Crystal & Symmetry & Case & Theory & Surface energy [J/m2] \\
\hline
(110)-oriented VNiGa surface & #107 & 15.1 Å slab & r2SCAN & 1.96 \\
(110)-oriented PdAuSn surface & #107 & 12.5 Å slab & r2SCAN & 0.53 \\